DFT results

formula & space group & system & theory & remark & result \\
\hline
La$_{5}$In$_{3}$ intermetallic & I4/mcm, no. 140 & (101) facet, 13.8 Å slab & PET-MAD-S 1.6 (machine-learned potential) & - & surface energy 0.84 J/m² \\
KAlS2 & C2/c & (001) surface, 5.1 Å film & GGA-PBEsol & doubtful: the cells may differ in a second way, such as a distortion that only some of them made, so their differences needn't come from the stated change & surface energy 0.26 J/m² \\
CdCu$_{2}$GeS$_{3}$Te(010) & Cm, no. 8 & 7.9 Å slab & HISS+SOC & - & ionization potential 6.53 eV \\
MgHfNi$_{2}$Bi$_{2}$ intermetallic & I$\bar{4}$2d, no. 122 & - & r²SCAN & - & shear modulus (Hill average) 57.24 GPa; Young's modulus (Hill average) 144.0 GPa; elastic constant C11 182.8 GPa; elastic constant C12 59.23 GPa; elastic constant C13 56.39 GPa \\
MoCr$_{4}$Pt intermetallic & F$\bar{4}$3m, no. 216 & W dopant on a Cr site, site fraction 1/16 & BEEF-vdW & - & substitution energy 0.60 eV \\
gadolinium lanthanum oxide GdLa$_{3}$O & Cmmm, no. 65 & Lu dopant on a Gd site, site fraction 1/6 & r²SCAN & - & density of states within about 0.4 eV of the Fermi level 0.876 states/eV per atom; spin polarisation near the Fermi level -0.10 %; net spin moment of the cell 7.442 μB; largest spin moment on one atom 8.058 μB \\
BaCa$_{2}$LaCu intermetallic & P4/mmm, no. 123 & neutral Ba-site vacancy, supercell of 30 atoms & GGA-PBEsol & - & density of states within about 0.4 eV of the Fermi level 1.172 states/eV per atom \\
Ca$_{2}$La$_{3}$Sn$_{3}$ intermetallic & P6$_{3}$/mcm, no. 193 & neutral Ca-site vacancy, relative to the pure elements, supercell of 32 atoms & GGA-PBEsol & - & formation energy 1.87 eV \\
CdHg2Se3 & Cc & (010) surface, 6.5 Å film & DFT-LDA & doubtful: it includes the strain energy of another functional's geometry & surface energy 0.46 J/m² \\
Ga$_{4}$In$_{2}$Te$_{3}$S$_{3}$ & Cm, no. 8 & freestanding sheet, thickness of 2 layers & vdW-DF-cx & doubtful & ionization potential 5.47 eV \\
scheelite-type VLuO$_{4}$ & - & Ba dopant on a Lu site, site fraction 1/4 & GGA-PBEsol & - & net spin moment of the cell 0.959 μB; largest spin moment on one atom 0.120 μB \\
Ca3YPt4 & I4/mmm & neutral Ca-on-Y antisite, 32-atom cell, from the pure elements & r2SCAN+SOC & doubtful: it includes the strain energy of another functional's geometry & formation energy 0.97 eV \\
SrAg2Te2 & P-3m1 & (10-11) surface, 3.5 Å film & DFT-LDA & - & electron affinity 3.36 eV \\
niobium molybdenum tin germanide Nb$_{3}$Mo$_{3}$SnGe & R3, no. 146 & neutral Ge on the Sn site, relative to the pure elements, supercell of 32 atoms & r2SCAN+SOC & doubtful: it includes the strain energy of another functional's geometry & formation energy -0.73 eV \\
LaY$_{2}$Fe$_{2}$Ni$_{7}$ intermetallic & C2, no. 5 & - & BEEF-vdW & doubtful: it includes the strain energy of another functional's geometry & energy of mixing from LaY2Ni9 and LaY2Fe9 in the R-3m structure 12.10 meV/atom \\
Al$_{2}$GaIn$_{7}$P$_{6}$As$_{4}$ & C2, no. 5 & - & GGA-PBEsol & doubtful: it relaxed to a cell whose proportions differ from the given one's by over 8% & volume 24.8 Å³ per atom \\
Co3Ga2Ge & Cmmm & - & r²SCAN & - & density of states within about 0.4 eV of the Fermi level 0.375 states/eV per atom; spin polarisation near the Fermi level 21.47 %; largest spin moment on one atom 0.740 μB \\
gahnite (Al$_{2}$ZnO$_{4}$) & - & Se dopant on an O site, site fraction 1/16 & HISS & - & calculated widest gap near the Fermi level 4.711 eV; calculated gap between filled and empty levels 4.711 eV \\
titanium tin tantalum sulfide TiSnTaS$_{6}$ & Cm, no. 8 & freestanding sheet, thickness of 2 layers & r2SCAN+rVV10+SOC & - & cleavage energy 0.33 J/m² \\
Pt$_{2}$TiSe$_{3}$Te$_{3}$ & P3m1, no. 156 & Br dopant on a Te site (site 3 of 3), site fraction 1/12 & r2SCAN+rVV10 & doubtful: the cells may be in different spin or electronic states, so their differences needn't come from the stated change & density of states within about 0.4 eV of the Fermi level 0.371 states/eV per atom; spin polarisation near the Fermi level 31.92 %; net spin moment of the cell 1.51 μB; largest spin moment on one atom 0.577 μB \\
NbSe$_{2}$IBr & P$\bar{1}$, no. 2 & S dopant on an I site, site fraction 1/6 & GGA-PBEsol & - & calculated gap between filled and empty levels 0.130 eV \\
V2W & Fd-3m & Fe substituting for W, 12.5% Fe & HISS & - & density of states within about 0.4 eV of the Fermi level 0.307 states/eV per atom; spin polarisation near the Fermi level 16.08 %; net spin moment of the cell 5.338 μB; largest spin moment on one atom 3.689 μB \\
Hf$_{4}$NiSn intermetallic & P4/mcc, no. 124 & (101) facet, 8.4 Å slab & optB86b-vdW & - & work function 3.89 eV \\
magnesium beryllium tin phosphide MgBeSn$_{2}$P$_{4}$ & I$\bar{4}$, no. 82 & Zn dopant on a Mg site, site fraction 1/4 & r²SCAN & - & lattice constant a 5.590 Å; lattice constant c 11.27 Å; mean distance from the doped site to its 4 nearest neighbours 2.392 Å; change in volume per atom -1.262 % \\